Simulation summary

Crystal & Case & Theory & Remark & NQCC C_Q for ¹⁷O [MHz] & Asymmetry parameter of the nuclear quadrupole interaction \\
\hline
low-density amorphous InGaZnO4 (4.75 g/cm³) & O atom (bonded to 2 In and 1 Ga; to 3 In and 1 Ga without the defect; 3.19 Å from the defect) at interstitial H (charge -1; as a hydroxyl; nearest metals Zn at 2.5 Å, In at 2.7 Å, In at 2.7 Å, Ga at 2.9 Å and Ga at 3.6 Å) & r2SCAN & such values missed their lab check; a learned potential made the glass; it may ionize in a larger cell; metals trap two of the electrons, and in HSE06 such forms are almost never as stable as charge +1; the sign means little, as η is near 1 & -4.68 & 0.97 \\